Computed values

[HSE06-D3(BJ)//r2SCAN+rVV10] Ge(001) 2×1 surface without co-adsorbates, reaction SiCl2* → SiCl* + Cl* (decomposition of an adsorbed fragment; the group's Cl moves to a surface Ge atom that is bonded to its site) bridging neighbouring atoms of two dimers in one row (Ge and Ge), surface supercell of 2.56 nm² (remark: r2SCAN+rVV10 missed its lab check on barriers): activation barrier = 0.69 eV, reverse barrier = 0.67 eV
[LAK + defect scattering theory] cubic Au (gold) (space group Fm3̄m), Ga on a lattice site (Ga_Au): residual resistivity in the dilute limit = 2.40 μΩ cm per at.%